additional B atom in a-MoN, in one cell, at the most stable site, with nearby atoms N 1.45, N 1.46, N 1.47, Mo 2.47, Mo 2.47, Mo 2.48 Å away by DFT-r2SCAN (remark: a learned potential made the glass) => wavenumber of the lowest of three localised boron modes in a rigid host 569 cm^-1, median of the three boron vibration frequencies in the frozen-host approximation 912 cm^-1, highest of the three B vibrational frequencies with host atoms fixed 969 cm^-1
B adatom on the mixed Ni/Si-terminated NiSi(111) surface, axes b < a < c, 1.3 B atoms/nm², most stable site by rev-vdW-DF2 => wavenumber ν̃ of the lowest of three localised boron vibrations in a static lattice 310 cm^-1, frequency ν of the second stiffest of the three localized B modes with the host held fixed 450 cm^-1, highest of the three vibrational frequencies of B (host atoms fixed) 594 cm^-1
atomic B on the Si-terminated tetragonal MoSi2(112) surface, 1.2 B atoms/nm², most stable site by rev-vdW-DF2 => wavenumber ν̃ of the lowest of three localised boron vibrations in a static lattice 345 cm^-1, frequency ν of the second stiffest of the three localized B modes with the host held fixed 395 cm^-1, highest of the three vibrational frequencies of B (host atoms fixed) 647 cm^-1
B adatom on the mixed Al/Ni-terminated NiAl(110) surface, 1.4 B/nm², most stable site by rev-vdW-DF2 => wavenumber ν̃ of the lowest of three localised boron vibrations in a static lattice 354 cm^-1, frequency ν of the second stiffest of the three localized B modes with the host held fixed 556 cm^-1, highest of the three vibrational frequencies of B (host atoms fixed) 719 cm^-1
transition state for diffusion of B into the ferromagnetic Co(0001) surface, 2.1 × 10¹⁴ B atoms/cm², between the preferred subsurface site in the top 2.15 Å and the preferred site 2.15–4.3 Å deep by rev-vdW-DF2 => lower transverse-mode frequency of boron in the rigid-lattice approximation 793 cm^-1, ν⊥(B) (higher of two modes perpendicular to the path, fixed host) 794 cm^-1
activated complex for boron diffusion into the (110) face of tantalum, 1.6 × 10¹⁴ B atoms/cm², between the preferred subsurface site in the top 2.15 Å and the preferred site 2.15–4.3 Å deep by rev-vdW-DF2 => lower transverse-mode frequency of boron in the rigid-lattice approximation 625 cm^-1, ν⊥(B) (higher of two modes perpendicular to the path, fixed host) 775 cm^-1
atomic boron occupying a subsurface interstice of aluminum/scandium-terminated Al₃Sc(111), 1.1 B atoms/nm², lowest-energy site 2.15–4.3 Å below the surface by rev-vdW-DF2 (remark: a host atom moved far off its site) => wavenumber ν̃ of the lowest of three localised boron vibrations in a static lattice 282 cm^-1, frequency ν of the second stiffest of the three localized B modes with the host held fixed 312 cm^-1, highest of the three vibrational frequencies of B (host atoms fixed) 513 cm^-1
subsurface B_i in Rh(111), 1.8 B atoms/nm², lowest-energy site 2.15–4.3 Å below the surface by rev-vdW-DF2 => wavenumber ν̃ of the lowest of three localised boron vibrations in a static lattice 625 cm^-1, frequency ν of the second stiffest of the three localized B modes with the host held fixed 627 cm^-1, highest of the three vibrational frequencies of B (host atoms fixed) 640 cm^-1